Calculated properties

## Mg2Hg2Se3S (Pm)
mBEEF results
ΔE_mix vs. Pmn21 MgHgSe2 and Pmn21 MgHgS2: 16.58 meV atom⁻¹